{"compound": "MoW2", "space_group": "I4/mmm", "method": "DFT-r2SCAN", "basal-plane resistivity scaling figure of merit (ρ_0λ) [10⁻¹⁶ Ω m²]": 8.073, "c-axis resistivity scaling figure of merit (ρ_0λ) [10⁻¹⁶ Ω m²]": 7.763}
{"compound": "ordered W0.5Mo0.5", "space_group": "P4/nmm", "method": "DFT-PBEsol", "basal-plane resistivity scaling figure of merit (ρ_0λ) [10⁻¹⁶ Ω m²]": 7.494, "c-axis resistivity scaling figure of merit (ρ_0λ) [10⁻¹⁶ Ω m²]": 7.818}
{"compound": "intermetallic CoCuAl3", "space_group": "P3m1", "method": "DFT-PBEsol", "basal-plane resistivity scaling figure of merit (ρ_0λ) [10⁻¹⁶ Ω m²]": 12.95, "c-axis resistivity scaling figure of merit (ρ_0λ) [10⁻¹⁶ Ω m²]": 24.20, "Voigt-Reuss-Hill Poisson ratio ν_VRH": 0.231, "v_L (polycrystal) [km/s]": 7.160, "shear sound speed (polycrystalline) [km/s]": 4.235, "θ_D from elastic constants [K]": 582.0}
{"compound": "L10 AuCu", "space_group": "P4/mmm", "method": "DFT-PBEsol", "basal-plane resistivity scaling figure of merit (ρ_0λ) [10⁻¹⁶ Ω m²]": 7.734, "c-axis resistivity scaling figure of merit (ρ_0λ) [10⁻¹⁶ Ω m²]": 8.685}
{"compound": "kotulskite (palladium monotelluride)", "space_group": "P63/mmc", "system": "ε_biax = +1.5% in the (0001) plane", "method": "DFT-r2SCAN", "basal-plane resistivity scaling figure of merit (ρ_0λ) [10⁻¹⁶ Ω m²]": 12.04, "c-axis resistivity scaling figure of merit (ρ_0λ) [10⁻¹⁶ Ω m²]": 6.919, "ΔE vs. the undeformed cell [meV per atom]": 4.896, "mean in-plane stress (negative in compression) [GPa]": 2.389}
{"compound": "Ti2RuCu", "space_group": "P4mm", "method": "DFT-r2SCAN", "basal-plane resistivity scaling figure of merit (ρ_0λ) [10⁻¹⁶ Ω m²]": 11.15, "c-axis resistivity scaling figure of merit (ρ_0λ) [10⁻¹⁶ Ω m²]": 8.802}
{"compound": "body-centered tetragonal indium metal", "system": "+1.5% (001) biaxial strain, out-of-plane dimension fixed", "method": "AM05", "basal-plane resistivity scaling figure of merit (ρ_0λ) [10⁻¹⁶ Ω m²]": 7.181, "c-axis resistivity scaling figure of merit (ρ_0λ) [10⁻¹⁶ Ω m²]": 7.686, "ΔE vs. the undeformed cell [meV per atom]": 2.976, "mean in-plane stress (negative in compression) [GPa]": 1.224}
{"compound": "body-centered cubic elemental tantalum", "system": "ε_biax = +1% in the (001) plane", "method": "DFT-PBEsol", "basal-plane resistivity scaling figure of merit (ρ_0λ) [10⁻¹⁶ Ω m²]": 4.238, "c-axis resistivity scaling figure of merit (ρ_0λ) [10⁻¹⁶ Ω m²]": 4.022, "ΔE vs. the undeformed cell [meV per atom]": 2.848, "mean in-plane stress (negative in compression) [GPa]": 2.571}